Simulation summary

* V_O near the interface of amorphous SiO₂ deposited on monolayer MoS₂, within a-SiO₂, 3.2 Å beyond interface 2, first shell of 2 Si: TASK (remark: one site in one model; not converged with the cell's size; the same calculation in HSE06 missed its lab check) effective correlation energy U (charge +1) -1.13 eV
* V_O near the a-La₂O₃/a-SiO₂ interface, within a-La₂O₃, 2.4 Å beyond interface 1, first shell of 3 La: HSE06 (remark: one site in one model; a lower electronic state wasn't relaxed; not converged with the cell's size; a broken-symmetry spin state; this method missed its lab check) effective correlation energy U (charge -1) 0.34 eV
* interstitial O near the Al₂O₃/Al₀.₂₅Ga₀.₇₅N(0001) interface, 5.9 Å into the Al0.25Ga0.75N from interface 1, the Ga face, (0001), of Al0.25Ga0.75N against Al2O3, bonded to 1 Al + 3 Ga at charge +2, bonded to 1 Al + 2 Ga at charge -2: HSE06 (remark: one site in one model; includes a wider rearrangement of the stack; the defect moves or rebonds away from this site; this method missed its lab check) effective correlation energy U (charge +1) -0.01 eV, effective correlation energy U (charge 0) 1.95 eV
* Si vacancy near the 4H-SiC/nitrided SiO₂ interface, polar faces, 6.4 Å into the 4H-SiC from interface 2, the C face, (000-1), of 4H-SiC against nitrided SiO2, at a site bonded to 4 C: HISS (remark: one site in one model; the same calculation in HSE06 missed its lab check) effective correlation energy U (charge -2) 0.35 eV, effective correlation energy U (charge -3) 0.50 eV
* interstitial O near the interface of amorphous Al2O3 on amorphous InGaZnO4, 1.5 Å into the amorphous InGaZnO4 from interface 2, bonded to 1 In + 2 O at charge +2, bonded to 1 Al + 1 Ga + 1 In + 1 Zn at charge -2: TASK (remark: one site in one model; not converged with the cell's size; the same calculation in HSE06 missed its lab check) effective correlation energy U (charge +1) 1.38 eV
* N on O's site near the interface of amorphous Al2O3 on amorphous InGa3Zn2O8, 2.5 Å into the amorphous InGa3Zn2O8 from interface 1, at a site bonded to 2 Ga + 2 Zn: r2SCAN (remark: one site in one model; includes a wider rearrangement of the stack; not converged with the cell's size; an unsure charge correction; the same calculation in HSE06 missed its lab check) effective correlation energy U (charge +4) -0.97 eV, effective correlation energy U (charge +3) -0.03 eV, effective correlation energy U (charge +2) 0.48 eV, effective correlation energy U (charge +1) -0.70 eV
* nitrogen on the oxygen site near the interface of a-HfO₂ on a-InGa₃Zn₂O₈, within a-HfO₂, 1.1 Å beyond interface 1, first shell of 3 Hf: r2SCAN (remark: one site in one model; includes a wider rearrangement of the stack; not converged with the cell's size; the same calculation in HSE06 missed its lab check) effective correlation energy U (charge +4) 0.57 eV, effective correlation energy U (charge +3) -0.09 eV, effective correlation energy U (charge +2) -0.26 eV, effective correlation energy U (charge +1) -0.07 eV, effective correlation energy U (charge 0) -0.14 eV
* Ga-site vacancy close to the interface of SiO₂ on the polar Al₀.₂₅Ga₀.₇₅N faces, in Al₀.₂₅Ga₀.₇₅N, 3.9 Å from interface 2 (Al₀.₂₅Ga₀.₇₅N (0001̄), N face, against SiO₂), 4 N neighbours: HSE06 (remark: one site in one model; not converged with the cell's size; an unsure charge correction; this method missed its lab check) effective correlation energy U (charge -1) 0.19 eV, effective correlation energy U (charge -2) 0.54 eV